amorphous Ga-Zn mixed oxide with a molar Ga-to-Zn ratio of 1:5, O atom (bonded to 1 Ga and 2 Zn; 2.93 Å from the defect) at interstitial H (charge -1; as a hydroxyl; nearest metals Zn at 2.5 Å, Zn at 2.5 Å, Zn at 2.6 Å, Zn at 2.6 Å and Zn at 3.1 Å) | HSE06 on r2SCAN geometries (remark: such values missed their lab check; a learned potential made the glass; metals trap two of the electrons, and in HSE06 such forms are almost never as stable as charge +1; includes a lasting rearrangement of the glass; the sign means little, as η is near 1) | nuclear quadrupole coupling constant C_Q of ¹⁷O: -3.95 MHz
amorphous phase of InGaZnO4 (270 K/ps quench), O atom (bonded to 2 In and 1 Zn; 2.90 Å from the defect) (the lower in coupling of 2 such) at an O vacancy (charge 0; the missing O was bonded to 1 In, 2 Ga and 1 Zn; nearest metals In at 1.2 Å, Ga at 1.7 Å, Ga at 2.3 Å, Zn at 2.6 Å and In at 3.6 Å) | LAK on r2SCAN geometries (remark: such values missed their lab check; a learned potential made the glass) | nuclear quadrupole coupling constant C_Q of ¹⁷O: 4.18 MHz
amorphous In-Ga-Zn oxide (In:Ga:Zn = 2:3:1), O atom (bonded to 2 In and 1 Ga at 1.85 to 2.10 Å), defect-free, quenched sample 1 | DFT-r2SCAN (remark: such values missed their lab check; a learned potential made the glass) | nuclear quadrupole coupling constant C_Q of ¹⁷O: 6.13 MHz | quadrupolar asymmetry: 0.34
amorphous Ga-Zn mixed oxide with a molar Ga-to-Zn ratio of 1:2, O atom (bonded to 2 Ga and 1 Zn at 1.88 to 2.03 Å), non-defective cell, melt-quench realization 2 | HSE06 on r2SCAN geometries (remark: such values missed their lab check; a learned potential made the glass) | nuclear quadrupole coupling constant C_Q of ¹⁷O: 5.99 MHz
amorphous In-Ga-Zn-O (In:Ga:Zn = 2:2:1), O atom (bonded to 1 In and 2 Ga at 1.87 to 2.16 Å), non-defective cell, melt-quench realization 1 | DFT-r2SCAN (remark: such values missed their lab check; a learned potential made the glass) | nuclear quadrupole coupling constant C_Q of ¹⁷O: 5.65 MHz | quadrupolar asymmetry: 0.56
amorphous In-Zn oxide (In:Zn = 1:5), O atom (bonded to 4 Zn; 3.31 Å from the defect) at interstitial H (charge +1; as a hydroxyl; nearest metals Zn at 2.4 Å, Zn at 2.5 Å, Zn at 2.6 Å, Zn at 2.6 Å and Zn at 2.7 Å) | DFT-r2SCAN (remark: such values missed their lab check; a learned potential made the glass; includes a lasting rearrangement of the glass) | nuclear quadrupole coupling constant C_Q of ¹⁷O: -2.23 MHz | quadrupolar asymmetry: 0.68
amorphous In-Ga-Zn-O (In:Ga:Zn = 4:2:3), O atom (bonded to 2 In and 2 Ga; to 2 In and 1 Ga without the defect; 3.41 Å from the defect) at an O vacancy (charge 0; the missing O was bonded to 1 In, 1 Ga and 1 Zn; nearest metals Ga at 1.5 Å, In at 1.7 Å, Zn at 2.3 Å, In at 3.2 Å and Zn at 3.4 Å) | DFT-r2SCAN (remark: such values missed their lab check; a learned potential made the glass) | nuclear quadrupole coupling constant C_Q of ¹⁷O: 2.32 MHz | quadrupolar asymmetry: 0.61
amorphous In-Ga oxide (In:Ga = 3:1), O atom (bonded to 3 In and 1 Ga; 2.70 Å from the defect) at an O vacancy holding one H (charge -1; as H on metal; the missing O was bonded to 4 In; nearest metals Ga at 1.6 Å, In at 2.2 Å, In at 2.3 Å, In at 2.6 Å and In at 3.7 Å) | LAK on r2SCAN geometries (remark: such values missed their lab check; a learned potential made the glass; it may ionize in a larger cell; metals trap two of the electrons, and in HSE06 such forms are almost never as stable as charge +1) | nuclear quadrupole coupling constant C_Q of ¹⁷O: 3.34 MHz
amorphous In-Ga-Zn-O (In:Ga:Zn = 4:1:1), O atom (bonded to 3 In at 2.14 to 2.19 Å), non-defective cell, melt-quench realization 4 | HSE06 on r2SCAN geometries (remark: such values missed their lab check; a learned potential made the glass) | nuclear quadrupole coupling constant C_Q of ¹⁷O: -1.87 MHz
amorphous In-Ga-Zn-O (In:Ga:Zn = 3:2:1), O atom (bonded to 2 Ga and 1 Zn; 3.35 Å from the defect) at an O vacancy holding two H (charge +2; as one H on metal and a hydroxyl; the missing O was bonded to 2 In, 1 Ga and 1 Zn; nearest metals Ga at 1.9 Å, Zn at 2.4 Å, In at 2.7 Å, In at 3.0 Å and In at 3.7 Å) | HSE06 on r2SCAN geometries (remark: such values missed their lab check; a learned potential made the glass) | nuclear quadrupole coupling constant C_Q of ¹⁷O: 3.22 MHz
amorphous In-Ga-Zn oxide (In:Ga:Zn = 1:3:2), O atom (bonded to 1 In, 1 Ga and 1 Zn at 1.85 to 2.17 Å), defect-free, quenched sample 7 | r2SCAN with semicore states (remark: such values missed their lab check; a learned potential made the glass) | nuclear quadrupole coupling constant C_Q of ¹⁷O: 3.38 MHz
amorphous In-Ga-Zn-O (In:Ga:Zn = 2:1:3), O atom (bonded to 3 In and 1 Zn; 2.80 Å from the defect) at an O vacancy (charge +2; the missing O was bonded to 2 In and 1 Zn; nearest metals Zn at 2.1 Å, In at 2.2 Å, In at 2.3 Å, In at 3.3 Å and Zn at 3.5 Å) | DFT-r2SCAN (remark: such values missed their lab check; a learned potential made the glass) | nuclear quadrupole coupling constant C_Q of ¹⁷O: 1.76 MHz | quadrupolar asymmetry: 0.71
amorphous In-Ga-Zn-O (In:Ga:Zn = 2:1:1), O atom (bonded to 1 Ga and 2 Zn at 1.82 to 1.89 Å), non-defective cell, melt-quench realization 2 | LAK on r2SCAN geometries (remark: such values missed their lab check; a learned potential made the glass) | nuclear quadrupole coupling constant C_Q of ¹⁷O: 4.95 MHz
amorphous In-Ga-Zn-O (In:Ga:Zn = 3:1:1), O atom (bonded to 2 In, 1 Ga and 1 Zn; 2.22 Å from the defect) at an O vacancy holding one H (charge -1; as H on metal; the missing O was bonded to 2 In and 2 Zn; nearest metals Ga at 1.6 Å, In at 1.6 Å, Zn at 2.1 Å, Ga at 3.2 Å and Zn at 3.4 Å) | LAK on r2SCAN geometries (remark: such values missed their lab check; a learned potential made the glass; it may ionize in a larger cell; metals trap two of the electrons, and in HSE06 such forms are almost never as stable as charge +1) | nuclear quadrupole coupling constant C_Q of ¹⁷O: 2.40 MHz
amorphous In-Ga-Zn oxide (In:Ga:Zn = 1:1:4), O atom (bonded to 3 In and 1 Zn at 2.05 to 2.16 Å), defect-free, quenched sample 4 | HSE06 on r2SCAN geometries (remark: such values missed their lab check; a learned potential made the glass) | nuclear quadrupole coupling constant C_Q of ¹⁷O: 2.52 MHz
amorphous In-Zn oxide (In:Zn = 1:1), O atom (bonded to 4 In; 2.70 Å from the defect) at interstitial H (charge -1; as a hydroxyl; nearest metals Zn at 2.5 Å, In at 2.6 Å, In at 2.7 Å, Zn at 2.8 Å and In at 2.8 Å) | DFT-r2SCAN (remark: such values missed their lab check; a learned potential made the glass; it may ionize in a larger cell; metals trap two of the electrons, and in HSE06 such forms are almost never as stable as charge +1; includes a lasting rearrangement of the glass) | nuclear quadrupole coupling constant C_Q of ¹⁷O: -2.96 MHz | quadrupolar asymmetry: 0.49